First-principles data

* tungsten carbide (space group P6̄m2), Pd-on-C substitution: r2SCAN (remark: not checked against measurements) solution energy (against bulk Pd and diamond) 8.02 eV
* purple plague (space group Fm3̄m), Rh-on-Al substitution: PBEsol on r2SCAN geometries (remark: not checked against measurements) solution energy (against bulk Rh and bulk Al) 1.13 eV
* vitreous Zr₂Al₂O₇, one H2 molecule, energetically preferred site in one glass model, centered 2.26 Å from the nearest atom of the unperturbed network, closest approach H–O at 2.01 Å: rev-vdW-DF2 on r2SCAN+rVV10 geometries (remark: not checked against measurements; a learned potential made the glass; for the intact gas, which may also react with the glass) solution energy (from the free gas, negative if bound) 0.20 eV
* niobium trialuminide (space group I4/mmm), interstitial P, ground-state configuration, 5 Al and 3 Nb around P, matrix Al forced out of lattice positions, P supplied by PH₃ with loss of H₂: RPBE on rescaled r2SCAN geometries (remark: not checked against measurements) solution energy (without zero-point energy) 4.02 eV, solution energy (with zero-point energy from r2SCAN) 3.86 eV
* Ni atom inserted into amorphous La₂O₃, charge +3, Fermi level at the gap centre, ⟨lowest-energy site⟩ averaged over the simulation cells: PBEsol on r2SCAN geometries (remark: not checked against measurements; a learned potential made the glass; the glass settled further in some cells) solution energy (against bulk Ni) 2.38 eV, solution energy (against a free Ni atom) -3.08 eV
* cobalt aluminide (space group Pm3̄m), Br bound to the Co vacancy, Br adjacent to 8 Al and 6 Co, including the cost of creating the vacancy, HBr as Br source with H₂ as by-product, elemental reservoir for the removed Co: RPBE on rescaled r2SCAN geometries (remark: not checked against measurements; run without spin, though r2SCAN would give the crystal moments) solution energy (without zero-point energy) 6.13 eV, solution energy (with zero-point energy from r2SCAN) 6.14 eV
* nickel monosilicide (space group Pnma), K-on-Ni substitution, chemical potentials bounded by the elemental phases or spontaneous vacancy formation, competing compounds not considered: PBEsol on r2SCAN geometries (remark: not checked against measurements) solution energy (Ni-rich, K from bulk K) 7.34 eV, solution energy (Si-rich, K from bulk K) 6.16 eV
* iridium monosilicide (space group Pnma), Nb-on-Si substitution, chemical potentials bounded by the elemental phases or spontaneous vacancy formation, competing compounds not considered: optB86b-vdW on r2SCAN geometries (remark: not checked against measurements) solution energy (Ir-rich, Nb from bulk Nb) 0.03 eV, solution energy (Si-rich, Nb from bulk Nb) 1.33 eV
* tin interstitial in hydrogenated SiCN glass, 21 at.% hydrogen, charge +4, Fermi level at the gap centre, ⟨lowest-energy site⟩ averaged over the simulation cells: HSE06 on r2SCAN geometries (remark: not checked against measurements; the glass is a bond-switching model; charge or spin leaves the guest in some cells; the guest binds to a flaw of the glass in some cells) solution energy (against a free Sn atom) 1.80 eV
* an extra W atom in porous organosilicate glass (SiCOH) with two methyl groups to three Si, charge 0, mean over cells' lowest sites: r2SCAN+rVV10 on r2SCAN geometries (remark: not checked against measurements; the glass is a bond-switching model) solution energy (against bulk W) 5.26 eV, solution energy (against a free W atom) -3.09 eV
* palladium silicide (space group P6̄2m), Ca-on-Pd substitution, lowest-energy inequivalent site, rich limits bounded by the elemental phases or spontaneous vacancy formation, competing compounds not considered: PBEsol on r2SCAN geometries (remark: not checked against measurements) solution energy (Pd-rich, Ca from bulk Ca) 0.10 eV, solution energy (Si-rich, Ca from bulk Ca) -1.04 eV
* vitreous Al₃O₃N, one triplet O2 molecule, energetically preferred site in one glass model, centered 2.13 Å from the nearest atom of the unperturbed network, closest approach O–Al at 2.28 Å: r2SCAN on r2SCAN+rVV10 geometries (remark: not checked against measurements; a learned potential made the glass; bonds of the glass change; the search can miss sites where the gas takes an electron or reacts; the gas is partly an ion, which semilocal DFT favours) solution energy (from the free gas, negative if bound) 1.64 eV
* interstitial Rh atom in borosilicate glass with a B:Si ratio of 4:15, charge +1, Fermi level at the gap centre, ⟨lowest-energy site⟩ averaged over the simulation cells: HSE06 on r2SCAN geometries (remark: not checked against measurements; the glass is a bond-switching model) solution energy (against a free Rh atom) -1.41 eV
* NbSi2 (space group P6222), interstitial Os: PBEsol on r2SCAN geometries (remark: not checked against measurements) solution energy (against bulk Os) 3.31 eV
* an extra Rh atom in amorphous SiBCN with 8% H, charge -1, Fermi level at mid-gap, mean over cells' lowest sites: r2SCAN+rVV10 on r2SCAN geometries (remark: not checked against measurements; the glass is a bond-switching model; the guest binds to a flaw of the glass in some cells; the glass settled further in some cells) solution energy (against bulk Rh) 0.22 eV, solution energy (against a free Rh atom) -5.57 eV
* Ta atom inserted into amorphous Ru₇₀Ta₃₀, optimized from starting points in the largest free-volume pockets, avg. over sites: PBEsol on r2SCAN geometries (remark: not checked against measurements; a learned potential made the glass) solution energy (against bulk Ta) -0.29 eV
* Re atom inserted into amorphous Pd₈₀Si₂₀, optimized from starting points in the largest free-volume pockets, avg. over sites: r2SCAN (remark: not checked against measurements; a learned potential made the glass) solution energy (against bulk Re) 2.19 eV, solution energy at the easiest hop's saddle (against bulk Re) 3.16 eV
* titanium trialuminide (space group I4/mmm), Nb-on-Al substitution, lowest-energy inequivalent site, rich limits bounded by the elemental phases or spontaneous vacancy formation, competing compounds not considered: optB86b-vdW on r2SCAN geometries (remark: not checked against measurements) solution energy (Ti-rich, Nb from bulk Nb) 0.06 eV, solution energy (Al-rich, Nb from bulk Nb) 0.60 eV
* titanium disilicide (space group Cmcm), C bound to the Ti vacancy, C adjacent to 3 Si and 2 Ti, including the cost of creating the vacancy, CH₄ as C source with H₂ as by-product, elemental reservoir for the removed Ti: RPBE on rescaled r2SCAN geometries (remark: not checked against measurements) solution energy (without zero-point energy) 5.81 eV, solution energy (with zero-point energy from r2SCAN) 5.29 eV
* tantalum nitride (space group P6̄2m), I bound to the Ta vacancy, lowest-energy Ta site, I coordinated by 3 N and 1 Ta, vacancy formation energy included, I referenced to I2 gas and Ta to the pure element: r2SCAN+rVV10 on rescaled r2SCAN geometries (remark: not checked against measurements) solution energy (without zero-point energy) 8.08 eV, solution energy (with zero-point energy from r2SCAN) 8.09 eV
* niobium nitride (space group P6̄m2), Ge-on-N substitution, chemical potentials bounded by the elemental phases or spontaneous vacancy formation, competing compounds not considered: RPBE on r2SCAN geometries (remark: not checked against measurements) solution energy (Nb-rich, Ge from bulk Ge) 3.83 eV, solution energy (N-rich, Ge from bulk Ge) 5.74 eV
* diniobium nitride (space group P3̄1m), O bound to the Nb vacancy, O coordination: 5 Nb + 2 N, incl. E_f of the Nb vacancy, μ_O from O₂(g), μ_Nb from elemental Nb: r2SCAN+rVV10 on rescaled r2SCAN geometries (remark: not checked against measurements) solution energy (without zero-point energy) -0.92 eV, solution energy (with zero-point energy from r2SCAN) -0.88 eV
* Ta atom inserted into amorphous Ru₅₀Ti₅₀, optimized from starting points in the largest free-volume pockets, avg. over sites: RPBE on r2SCAN geometries (remark: not checked against measurements; a learned potential made the glass) solution energy (against bulk Ta) 0.59 eV, solution energy at the easiest hop's saddle (against bulk Ta) 1.61 eV
* Sn atom inserted into amorphous LaAlO₃, charge +1, Fermi level at the gap centre, ⟨lowest-energy site⟩ averaged over the simulation cells: HSE06 on r2SCAN geometries (remark: not checked against measurements; a learned potential made the glass) solution energy (against a free Sn atom) -1.42 eV